First-principles data

According to TASK, a Si vacancy near the interface of HfO2/SiO2 on Si0.75Ge0.25(001) strained to Si (1.7 Å into the Si0.75Ge0.25 from interface 1, the upper (001) face of Si0.75Ge0.25 against SiO2, at a site bonded to 1 Ge + 3 Si) (remark: one site in one model; a metastable level in HSE06; a nearby site is lower; a lower state of another sort isn't counted; includes a wider rearrangement of the stack; the same calculation in HSE06 missed its lab check) has an Et − Ev (0/-1), Si0.75Ge0.25 of 0.21 eV. According to HSE06 hybrid DFT, a Ge dangling bond (backed by three Si) near the interface of SiO2 on relaxed Si0.75Ge0.25(001) (0.6 Å into the Si0.75Ge0.25 from interface 2) (remark: one site in one model; this method failed its lab check on Si and SiC) has an Et − Ev (0/-1), Si0.75Ge0.25 of 0.32 eV.